Simulation summary

Formula; Space group; Method; Result
orthorhombic K2Ni3Se4; #70; PBE; "density 4.33 g/cm³; energy above competing phases -48 meV/atom; cohesive energy 3.58 eV/atom"
Rb2PdSe2S4; P42/m; r2SCAN+rVV10; energy of formation -0.6 eV per atom
rhombohedral Mn2FeRuO6; #146; r2SCAN+U; "largest atomic moment 3.93 μB; magnetisation 0.22 T"
rhombohedral Ca2Ni4Zn13; #160; r2SCAN; energy of formation -0.3 eV per atom
orthorhombic Cs2AuO2Br; #63; r2SCAN+rVV10; calculated band gap 1.9 eV
orthorhombic Li3AlP2; #64; DD-r2SCANH; excess of the least direct gap over the band gap by DD-r2SCANH 0.00 eV
Mo6ReMn; I4/mmm; r2SCAN; volume 15 Å³ per atom
cubic TlLaSe2; #227; r2SCAN+rVV10; volume 32 Å³ per atom